Compound & Symmetry & System & Theory & Remark & Result \\
\hline
MnCdAsI & P3m1, no. 156 & - & PBE & - & density 6.073 g/cm³; mean distance to the nearest neighbour 2.786 Å; lattice constant a 4.019 Å; lattice constant c 7.218 Å; mean distance from As to its 3 nearest neighbours 2.597 Å \\
Bi2Te2Se & - & isolated sheet & PET-MAD-S 1.6+D3(BJ) (machine-learned potential) & - & formation energy -0.30 eV per atom \\
Mo2Co3Pt3 & P-4m2, no. 115 & - & PBE & - & magnetic moment 0.35 μB per atom \\
Pt3As & I4/mmm, no. 139 & - & PBE & - & density 16.85 g/cm³; mean distance to the nearest neighbour 2.713 Å; lattice constant a 3.914 Å; lattice constant c 16.99 Å; mean distance from As to its 12 nearest neighbours 2.868 Å \\
AlGaAs2 & P3m1 & 1 + 1 superlattice & PBEsol & - & calculated band gap 0.70 eV \\
Co2NiPtGe2Si2 & Pmm2, no. 25 & (1+1) SL & PBEsol & - & volume 12.6 Å³ per atom \\
Nb3CN2 & P-6m2, no. 187 & - & PBE & - & calculated band gap 0.00 eV \\
SrMg2Bi2 & P-3m1, no. 164 & - & PBE & - & density 5.629 g/cm³; mean distance to the nearest neighbour 3.064 Å; lattice constant a 4.850 Å; lattice constant c 8.025 Å; mean distance from Sr to its 6 nearest neighbours 3.458 Å \\
TaTiNb2C2 & P3m1, no. 156 & (1+1) SL & PBE & - & density of states within about 0.4 eV of the Fermi level 0.600 states/eV per atom \\
HfZrCoP & Pm, no. 6 & (1+1) SL & PBE & - & density 9.085 g/cm³; mean distance to the nearest neighbour 2.479 Å; lattice constant a 5.224 Å; lattice constant b 3.619 Å; lattice constant c 7.399 Å; β of the conventional cell 110.0 ° \\
ScSbTe3 & - & sheet, two layers, turned 180°, Te over Sb & r²SCAN+D3(BJ) & doubtful & electron affinity 3.45 eV \\
GeC (germanium carbide) & - & isolated sheet, two monolayers stacked with a 180° twist, carbon above germanium & HSE06 & - & electron affinity 2.71 eV \\